Computed values

compound & system & theory & remark & calculated undoped band-gap energy E$_{g0}$ [eV] \\
\hline
wurtzite CdS (P6₃mc) in which 1.39% of the Cd sites hold Al, a dopant density of 2.8×10²⁰ cm⁻³ & neutral dopants in a periodic supercell, lattice constants fixed at the undoped r2SCAN+rVV10 values, without SOC & LAK on r2SCAN geometries & not checked against measurements & 2.002 \\
Ce-doped MgZnO$_2$ (Pmc2₁), 12.5% Ce_Mg, 2.6×10²¹ cm⁻³ & neutral dopants arranged periodically in an ordered alloy, fixed undoped r2SCAN cell, without spin-orbit interaction & HSE06 on r2SCAN geometries & not checked against measurements & 3.845 \\